Calculated properties

r2SCAN gives tetragonal Ni₂ScB₂C [I4/mmm] an ε2^inter(0.5 eV) of 16, an ε2^inter(0.75 eV) of 14, an ε2^inter(1 eV) of 19, an ε2^inter(1.25 eV) of 23, an ε2^inter(1.5 eV) of 23 and an ε2^inter(2 eV) of 18.
r2SCAN gives Rh2CrGe [I4/mmm] an ε2^inter(3 eV) of 21 and an ε2^inter(5 eV) of 9.7.
r2SCAN gives monoclinic Y₄S₃ [C2/m] an ε2^inter(0.5 eV) of 44, an ε2^inter(0.75 eV) of 39, an ε2^inter(1 eV) of 28, an ε2^inter(1.25 eV) of 25, an ε2^inter(1.5 eV) of 25 and an ε2^inter(2 eV) of 13.
r2SCAN predicts that Cu5ZnIn2 [P4/mmm] has an ε2^inter(0.5 eV) of 20, an ε2^inter(0.75 eV) of 3.9, an ε2^inter(1 eV) of 1.6, an ε2^inter(1.25 eV) of 0.98, an ε2^inter(1.5 eV) of 1.1 and an ε2^inter(2 eV) of 13.
r2SCAN predicts that tetragonal RuMnV₄ [P4/mmm] has an ε2^inter(0.5 eV) of 89, an ε2^inter(0.75 eV) of 69, an ε2^inter(1 eV) of 55, an ε2^inter(1.25 eV) of 36, an ε2^inter(1.5 eV) of 33 and an ε2^inter(2 eV) of 35.
r2SCAN predicts that Hf2MnCu [P4/mmm] has an ε2^inter(3 eV) of 10 and an ε2^inter(5 eV) of 11.
r2SCAN predicts that orthorhombic In₂Zn₃Sr₃ [Cmcm] has an ε2^inter(3 eV) of 11 and an ε2^inter(5 eV) of 3.7.
r2SCAN predicts that HfRuIrZn [F-43m] has an ε2^inter(0.5 eV) of 81, an ε2^inter(0.75 eV) of 43, an ε2^inter(1 eV) of 11, an ε2^inter(1.25 eV) of 19, an ε2^inter(1.5 eV) of 14 and an ε2^inter(2 eV) of 22.